| Formula | System | Theory | Remark | Result |
|---|---|---|---|---|
| an O vacancy near the interface of Al2O3 on Al0.25Ga0.75N(0001) | 2.9 Å into the amorphous Al2O3 from interface 2, the N face, (000-1), of Al0.25Ga0.75N against Al2O3, at a site bonded to 3 Al | TASK | one site in one model; a metastable level in HSE06; includes a wider rearrangement of the stack; a lower structure may be missing; the same calculation in HSE06 missed its lab check | ε(+2/+1) − E_VBM, Al0.25Ga0.75N 1.89 eV |
| an N vacancy near the interface of Si3N4 on the polar faces of Al0.25Ga0.75N | 3.3 Å into the Al0.25Ga0.75N from interface 2, the N face, (000-1), of Al0.25Ga0.75N against Si3N4, at a site bonded to 1 Al + 3 Ga | TASK | one site in one model; a metastable level in HSE06; not converged with the cell's size; the same calculation in HSE06 missed its lab check | ε(+3/+2) − E_VBM, Al0.25Ga0.75N 0.33 eV |